Calculated properties

We ran HSE06 hybrid DFT on ordered AgGaTe0.5Se1.5 in C2 and found that its highest zone-center phonon frequency of the computed cell is 236.0 cm⁻¹.